First-principles data

| Compound | Symmetry | System | Method | Remark | Result |
|---|---|---|---|---|---|
| Mo5Ge3 | C2/c | Re substituting for Mo (6-fold site), 1 in 20 | BEEF-vdW | - | density of states within about 0.4 eV of the Fermi energy 0.753 states/eV per atom |
| CuZr4N2 | No. 11 | substitutional W on the Zr site (16-fold site), site fraction 1/16 | PBEsol | - | density of states within about 0.4 eV of the Fermi energy 0.459 states/eV per atom |
| V3Ti5C2N2 | No. 8 | - | HSE06 | - | density of states within about 0.4 eV of the Fermi energy 0.401 states/eV per atom |
| InZr2N | No. 194 | substitutional Si on the In site, site fraction 1/8 | PBEsol | - | density of states within about 0.4 eV of the Fermi energy 0.395 states/eV per atom |
| Sc3Ir2Ga3 | P31m | La substituting for Sc, 1 in 9 | PBEsol | doubtful: it relaxed to a cell whose proportions differ from the given one's by over 8% | density of states within about 0.4 eV of the Fermi energy 0.613 states/eV per atom |
| Ga2ZnRhSc4 | No. 166 | neutral Zn vacancy defect, supercell of 32 atoms | HSE06 | - | density of states within about 0.4 eV of the Fermi energy 0.431 states/eV per atom |
| Mg6Rh2Pt | P-3m1 | - | r2SCAN+rVV10 | - | density of states within about 0.4 eV of the Fermi energy 0.302 states/eV per atom |
| ordered Hf1.5Ti0.5Pd | No. 99 | neutral Pd vacancy defect (13-fold site), supercell of 24 atoms | r2SCAN+SOC | - | density of states within about 0.4 eV of the Fermi energy 0.761 states/eV per atom |
| ordered Sn0.5Ge0.4375Si0.0625 | No. 1 | substitutional P on the Ge site (site 6 of 7), site fraction 1/14 | HISS | - | density of states within about 0.4 eV of the Fermi energy 0.095 states/eV per atom |
| HfCo2Si2 | No. 139 | substitutional Bi on the Si site, with 10% bismuth | PBEsol | - | density of states within about 0.4 eV of the Fermi energy 0.620 states/eV per atom |
| Pt2LaSrP2 | No. 194 | neutral La-on-Pt antisite defect, supercell of 48 atoms | HISS | - | density of states within about 0.4 eV of the Fermi energy 0.221 states/eV per atom |
| CuAuV4C2 | No. 187 | neutral vanadium vacancy defect (site 1 of 2), supercell of 32 atoms | PBEsol | - | density of states within about 0.4 eV of the Fermi energy 0.752 states/eV per atom |
| Ta2Ru5Co | P4/mmm | - | HSE06 | - | density of states within about 0.4 eV of the Fermi energy 0.832 states/eV per atom; isotropic shear modulus μ (Hill approximation) 123.8 GPa; E_VRH 327.1 GPa; C11 388.0 GPa; C12 250.0 GPa; C13 270.6 GPa |
| SnZrHf2Se8 | No. 10 | - | HSE06+D3(BJ) | - | density of states within about 0.4 eV of the Fermi energy 0.112 states/eV per atom |
| RuLa | No. 194 | neutral O interstitial defect, supercell of 32 atoms | r2SCAN | doubtful | density of states within about 0.4 eV of the Fermi energy 0.509 states/eV per atom |
| IrMoZrHf | No. 216 | - | HISS | - | density of states within about 0.4 eV of the Fermi energy 0.629 states/eV per atom |